a-InGaZnO₄ at a low density of 5.53 g/cm³, O atom (bonded to 3 In and 1 Ga at 1.87 to 2.42 Å), non-defective cell, melt-quench realization 2 / r²SCAN (remark: such values missed their lab check; a learned potential made the glass) / ¹⁷O quadrupole coupling constant (C_Q) 2.83 MHz / EFG asymmetry parameter η 0.59